DFT results

PET-OMAD-S (machine-learned potential) gives NbMo$_2$C$_2$ (R$\bar{3}$m, No. 166) a bulk modulus of 262 GPa. LDA predicts that AuCuF$_6$ (R$\bar{3}$, No. 148) (remark: doubtful: it relaxed to a cell whose proportions differ from the given one's by over 8%) has a bulk modulus of 47 GPa. MACE-MPA-0 (machine-learned potential) predicts that Ca$_5$Bi$_2$O$_2$ (P4/mmm, No. 123) has a bulk modulus of 44 GPa. PET-OMat-S (machine-learned potential) gives rhombohedral SrCdO₂ (R3̄m, rhombohedral) a bulk modulus of 104 GPa. EAM (force field) gives Zr$_4$CoAg (P4/mmm, No. 123) a bulk modulus of 108 GPa. HSE06 gives BaMgSi$_3$ (I$\bar{4}$m2, No. 119) a bulk modulus of 52 GPa. PBEsol predicts that Sr$_2$NiAgSi$_6$ (Amm2, No. 38) has a bulk modulus of 88 GPa. PET-OMAD-S (machine-learned potential) gives RbTlGeCl$_5$Br (Imm2, No. 44) a bulk modulus of 15 GPa. r²SCAN gives SrO$_2$ (strontium peroxide) (C2/c, No. 15) a bulk modulus of 70 GPa. rVV10 gives Tl$_2$ICl (Amm2, No. 38) a bulk modulus of 18 GPa. HSE06 predicts that MoRu$_4$Al$_3$ (P4/mmm, No. 123) has a bulk modulus of 255 GPa. PBEsol gives CsK$_2$In$_2$I$_5$ (C2/m, No. 12) a bulk modulus of 14 GPa. HSE06 gives FrYO$_2$ (P6$_3$/mmc, No. 194) a bulk modulus of 84 GPa. PBEsol predicts that Al$_4$PAs$_2$Sb (P$\bar{4}$2m, No. 111) has a bulk modulus of 70 GPa. PBEsol predicts that Ag$_2$PAsO$_6$ (P$\bar{1}$, No. 2) has a bulk modulus of 86 GPa. PBEsol predicts that Ca$_2$P$_2$O$_7$ (calcium diphosphate) (C2/m, No. 12) has a bulk modulus of 96 GPa. BEEF-vdW gives MgZr$_2$Al (P4/mmm, No. 123) a bulk modulus of 79 GPa. PET-OMat-S+D3(BJ) (machine-learned potential) gives RbAgTe (P6$_3$/mmc, No. 194) a bulk modulus of 26 GPa. HISS gives MgScIrNi (F$\bar{4}$3m, No. 216) a bulk modulus of 141 GPa. PET-MAD-S 1.6 (machine-learned potential) predicts that V$_4$InSnC$_2$ (P$\bar{6}$m2, No. 187) has a bulk modulus of 141 GPa. PBEsol gives YIrRh2C (P4/mmm) a bulk modulus of 231 GPa. PET-OMAD-S (machine-learned potential) gives BaCaPtGa (R3m, No. 160) a bulk modulus of 30 GPa. PET-OMat-S (machine-learned potential) predicts that VMoNbC$_3$ (Imm2, No. 44) has a bulk modulus of 291 GPa. PET-OMAD-S (machine-learned potential) gives BeCd$_2$S$_2$Se (Imm2, No. 44) a bulk modulus of 65 GPa.